Simulation summary

* Ti3FeCu2Al3 (space group P-62m): r²SCAN absorption of a small sphere in water (400 to 700 nm) 14 μm²/μm³, absorption of a small sphere in water (700 to 1350 nm) 3.4 μm²/μm³
* LiAcI4 (space group #12): HSE06 calculated band gap 3.31 eV
* KTlAg2I4 (space group #23): r2SCAN+rVV10 band centre from the valence band top (filled shells, Ag 4d) -3.32 eV, electrons per atom (filled shells, I 5p) 5.4, band centre from the valence band top (filled shells, I 5p) -1.94 eV
* Sr2ZnIn2 (space group #12): r²SCAN shear modulus 20.2 GPa, Young's modulus 51.0 GPa, Poisson ratio 0.26, density 5.14 g/cm³, hydrostatic bulk modulus 35.3 GPa, universal anisotropy index 0.29